We ran DD-r2SCAN on the point defect N_i in beta-gallium(III) oxide (#12) (N↑ − N↓ equivalent to 2 μB at q = +1 and 1 μB at q = 0, higher-lying local minimum at q = +1) (remark: such values missed their lab check) and found that its lattice relaxation energy in charge state +1, starting from the relaxed structure of charge state 0 is 1.44 eV, its Huang–Rhys factor S for relaxation in charge state +1 from the geometry of charge state 0 is 36, its effective phonon energy ħΩ in charge state +1, along the +1/0 configuration coordinate is 36 meV, its lattice relaxation energy in charge state 0, starting from the relaxed structure of charge state +1 is 1.61 eV, its Huang–Rhys factor S for relaxation in charge state 0 from the geometry of charge state +1 is 34 and its effective phonon energy ħΩ in charge state 0, along the +1/0 configuration coordinate is 43 meV. When Ta in place of one Si atom in the top plane of the Si-terminated tetragonal WSi2(112) surface is calculated with BEEF-vdW on rescaled rev-vdW-DF2 geometries (remark: the same calculation in rev-vdW-DF2 missed its lab check on pure metals), the E_sub (Ta replacing Si, solid Ta and Si as references) is 1.30 eV and the impurity segregation energy, E(this site) − E(same site type 4.4 Å deep) is -0.27 eV. We ran DD-PBE0 on interstitial O in amorphous In2O3 (at a site where it rests at charge 0 as a peroxide ion, with O bonded to In at 2.12 Å, In at 2.20 Å, and O bonded to In at 2.17 Å, In at 2.21 Å) (remark: a learned potential made the glass; not checked against measurements, and a related check on crystals missed; a single hole may be bound too weakly; one site in one model) and found that its effective correlation energy U is -0.81 eV. When a Zn atom (bonded to 5 O; 3.11 Å from the defect) at an O vacancy (charge +2; the missing O was bonded to 2 In and 2 Zn; nearest metals Zn at 2.5 Å, Zn at 2.5 Å, In at 2.5 Å, In at 3.0 Å and Zn at 3.1 Å) in amorphous oxide with a metal composition of In:Ga:Zn = 2:1:3 is calculated with HSE06 on r2SCAN geometries (remark: such values missed their lab check; a learned potential made the glass), the ⁶⁷Zn C_Q is 14.8 MHz. When tricarbonyl(1,3-cyclohexadiene)ruthenium adsorbed on a-Si3N4 surface bearing 4.3 NH2 groups and 4.3 NH groups per nm² (1.16 nm² supercell, gas pressure 10 Pa) is calculated with transition-state theory on r2SCAN+rVV10 (remark: not checked against measurements; one patch of a glass that a learned potential made; the slab has a lower form), the log₁₀ of the equilibrium fractional surface coverage of the undissociated molecule at 250 °C, reactions excluded is -7.0. We ran HSE06 on r2SCAN+rVV10 geometries on polar orthorhombic (space group No. 29) ZrO2 co-substituted with La (6.25% of cation sites) and Al (6.25% of cation sites) plus compensating O-site vacancies (3.12% of O sites) (relaxed lattice parameters and positions (zero stress), one Zr28La2Al2O62 SQS, no configurational averaging) (remark: not checked against measurements; the polar phase is strongly distorted) and found that its theoretical Eg (counting any defect levels) is 5.20 eV. When a slab model of the monoclinic Hf0.5Zr0.5O2 (-101) surface (P21/c, free-standing, 8 cation layers) (alternating Hf/Zr planes, 3 extra O in peroxide form per face per 35 Å² cell) is calculated with r2SCAN+rVV10 (remark: not checked against measurements; the k-mesh can miss a band edge), the mean IE of the two faces is 7.48 eV, the χ (mean of both faces) is 4.17 eV and the theoretical Eg (counting any surface states) is 3.30 eV. We ran HSE06 on oxygen interstitial (O_i) in low-density amorphous InGaZnO4, density 4.75 g/cc (at a site where it rests at charge 0 as a peroxide ion, with O bonded to Ga at 1.94 Å, Zn at 2.21 Å, and O bonded to Ga at 2.05 Å, In at 2.21 Å) (remark: a learned potential made the glass; not checked against measurements, and a related check on crystals missed; the RPA puts such levels lower in energy; one site in one model; includes a lasting rearrangement of the glass) and found that its transition level (0/2-) below Ec is 1.32 eV. We ran rev-vdW-DF2 on isolated Ru atom on substrate-free 1H-NbS2 single layer with a through-thickness S divacancy, one S atom missing from each face at the same lateral site (adsorbed state, 46-atom supercell of the sheet) and found that its work function of the atom-bearing side is 5.98 eV. When AlH3 on the (111) surface of nickel is calculated with detailed balance with unit sticking on optB88-vdW//rev-vdW-DF2 (remark: the same calculation in rev-vdW-DF2 missed its lab check on binding energies), the log10 of the desorption rate constant in s⁻¹ at 200 °C is -8.0, the log10 of the desorption rate constant in s⁻¹ at 300 °C is -3.8 and the log10 of the desorption rate constant in s⁻¹ at 400 °C is -0.8. When TiI2 adsorbed on the Si/Ti-terminated Ti5Si3(0001) surface is calculated with rev-vdW-DF2 (remark: some starts fell apart, so it may be short-lived), the shortest Ti-Ti bond length at the adsorbate/surface interface is 2.59 Å, the smallest bond length between Ti of the adsorbate and Si of the surface is 2.63 Å, the smallest bond length between I of the adsorbate and Ti of the surface is 2.82 Å and the longest titanium-iodine bond length in the adsorbate is 2.81 Å. We ran RPBE ΔSCF on r2SCAN+rVV10 geometries on a C atom (bonded to H and 2 C, and to Ir of the surface) of intact adsorbed acetylacetone (enol) on bare Ir(111) (coverage 0.98 per nm²) (remark: not checked against measurements) and found that its core-level C 1s binding-energy shift (relative to C bonded to H and 2 C in gaseous Hacac, after adding the adsorbate-free surface's work function) is -0.48 eV. When an O atom (bonded to 2 In and 1 Ga; 3.03 Å from the defect) at interstitial H (charge -1; as a hydroxyl; nearest metals In at 2.6 Å, In at 2.6 Å, In at 2.6 Å, In at 2.8 Å and In at 3.1 Å) in amorphous ternary oxide containing indium and gallium in a mole ratio of 3 to 1 is calculated with r2SCAN (remark: not checked against measurements; a learned potential made the glass; it may ionize in a larger cell; metals trap two of the electrons, and in HSE06 such forms are almost never as stable as charge +1; includes a lasting rearrangement of the glass; without the cell's charged background, about 0.2 eV higher per unit of positive charge; with the core hole its sign may differ), the initial-state O 1s core-level binding energy shift relative to the O average in the defect-free film is -0.52 eV and the change in the atom's initial-state O 1s binding energy on introducing the defect is -0.05 eV. We ran transition-state theory on r2SCAN+rVV10 on the reaction [C2F3O2]* + Ru(EtCp)2 → EtCp* + [C2F3O2]Ru(EtCp) (Ru(EtCp)2 = bis(ethylcyclopentadienyl)ruthenium) at a full inhibitor layer of CF3COOH (bound by CF3COOH + OH* → C2O2F3* + H2O; 3.4 per nm²) on amorphous SiO2 with 4.1 OH per nm² (1.45 nm² cell, gas at 10 Pa) (remark: not checked against measurements; crowded by its periodic images; from a constrained structure, not a true saddle; one patch of a glass that a learned potential made; the slab has a lower form; with estimated vibrations) and found that its log10 of the site-normalized net reaction rate in s⁻¹ at 150 °C, with competing channels neglected is -35.4, its log10 of the site-normalized net reaction rate in s⁻¹ at 250 °C, with competing channels neglected is -29.3 and its log10 of the site-normalized net reaction rate in s⁻¹ at 350 °C, with competing channels neglected is -25.1. When a C atom (bonded to 3 H and S) of intact adsorbed MeSH on a-Al2O3 (7.2 OH/nm²) (surface concentration Γ = 0.90 nm⁻²) is calculated with r2SCAN on r2SCAN+rVV10 geometries (remark: one small patch, and a learned potential made the glass; the surface is metastable, as it has a lower form), the ground-state partial charge on C from Bader analysis is -0.14 e, the final-state Bader charge of C, including the core-hole charge is -1.14 e and the change in adsorbate Bader electron population from the ground state to the core-hole state (overestimates electron transfer) is 0.11. We ran r2SCAN-D4//ωB97X-D3(BJ) on the gas-phase DI channel e⁻ + RuH(PF3)3 → 2e⁻ + Ru(PF3)3⁺ + H (remark: not checked against measurements) and found that its thermochemical threshold at 0 K is 10.19 eV. We ran r2SCAN with HSE06 band edges on the point defect Ta_La in hexagonal lanthana (#164) (chemical potentials referenced to the elemental phases) (remark: not checked against measurements) and found that its formation energy (EF = Eg/2) is 1.08 eV and its stable charge state q at midgap EF is 2 e. We ran RPBE//rev-vdW-DF2 on Rh(C2H4)2(acac) adsorbed on Rh(211) precovered with 11.2 B per nm² (1.78 nm² cell, acac: acetylacetonate) (remark: the same calculation in rev-vdW-DF2 missed its lab check on clean surfaces; it binds differently on the clean surface) and found that its change in adsorption energy relative to the clean surface (positive = weaker binding) is 0.14 eV. We ran HISS on a stack of HfO2/nitrided SiO2 on Si(001) (interface 3, the second interface of SiO2 with HfO2) (remark: one small model of the interface; the same calculation in HSE06 missed its lab check) and found that its valence band offset, EV(a-SiO2) − EV(a-HfO2) is -0.72 eV and its ΔEC = EC(a-HfO2) − EC(a-SiO2) is -1.47 eV. When a surface Ru atom (bonded to H and 9 Ru, and to Si of the adsorbate; 0.1 Å above the adsorbate-free surface's top heavy atom) beside reacted SiH(NMe2)3 (split into C6H18N3Si (on Ru) and H (on Ru)) on bare Ru(0001) slab (surface concentration Γ = 0.99 nm⁻²) is calculated with r2SCAN on r2SCAN+rVV10 geometries (remark: other products may be lower), the ground-state partial charge on Ru from Bader analysis is -0.26 e and the final-state Bader charge of Ru, including the core-hole charge is -0.54 e. We ran LDA on r2SCAN+rVV10 geometries on a free-standing (111) film of 8 cation layers cut from cubic P-43m ZrO2 (bare, held to its symmetry) (remark: not checked against measurements; keeps its phase only while its symmetry is held) and found that its E_surf (mean of both faces) is 1.37 J m-2, its energy with respect to the bulk monoclinic (P21/c) phase is 305.5 meV per cation and its magnitude of the vacuum-level step across the film is 0.08 eV. We ran r2SCAN on amorphous In-Ga-O (In:Ga = 1:2) containing one interstitial N2 molecule (site next to a void, relaxing at q = 0 to an N2 molecule with one N–In bond of 2.56 Å and no metal bond on the other N, Fermi level at the CBM, referenced to gas-phase N2) (remark: a learned potential made the glass; not checked against measurements; without dispersion; one site in one model) and found that its E^f (q = 0) is 0.95 eV. We ran transition-state theory on RPBE//r2SCAN+rVV10 on the reaction SiH4(g) + Cl* → SiH3* + HCl(g) (exchange with a surface group; the two bonds swap partners) at a surface Si atom on Cl-covered Si(001)-2×1 (surface supercell of 2.36 nm²) (remark: not checked against measurements; other bonds change too) and found that its log rate (base 10, s⁻¹ per free site) with the gas at 1 Torr as the initial state, at 400 °C is -16.9, its log rate (base 10, s⁻¹ per free site) with the gas at 1 Torr as the initial state, at 600 °C is -12.3, its log rate (base 10, s⁻¹ per free site) with the gas at 1 Torr as the initial state, at 800 °C is -9.3 and its log rate (base 10, s⁻¹ per free site) with the gas at 1 Torr as the initial state, at 1000 °C is -7.2. When the reaction cyclo[CH(SiH3)CHCHCHCH]* → cyclo[CH(SiH2)CHCHCHCH]* + H* on Co/Si-terminated CoSi2(110) is calculated with harmonic transition-state theory on optB88-vdW//rev-vdW-DF2 (remark: the same calculation in rev-vdW-DF2 missed its lab check on barriers; it probably has a faster way to split; DFT didn't follow the whole path), the log₁₀ of the forward rate constant kf (s⁻¹) at 200 °C is 10.3, the log₁₀ of the forward rate constant kf (s⁻¹) at 300 °C is 10.6, the log₁₀ of the forward rate constant kf (s⁻¹) at 400 °C is 10.9, the log10 of the reverse rate constant in s⁻¹ at 300 °C, per site at unit coverages is 5.4 and the log10 of the reaction probability per gas-surface collision at 300 °C is 0.0.